DFT results

Calculations on an N dangling bond (backed by two Al and one Ga) with added F near the interface of Si3N4 on the polar faces of Al0.25Ga0.75N (1.0 Å into the Al0.25Ga0.75N from interface 2, the N face, (000-1), of Al0.25Ga0.75N against Si3N4) with r2SCAN (remark: one site in one model; a lower structure may be missing; the passivant doesn't stay bonded at the defect; the defect moves or rebonds away from this site; a nearby site is lower; a lower state of another sort isn't counted; its depth differs with its charge; the same calculation in HSE06 missed its lab check) yield a transition level above valence band of Al0.25Ga0.75N (0/-1) of 0.54 eV.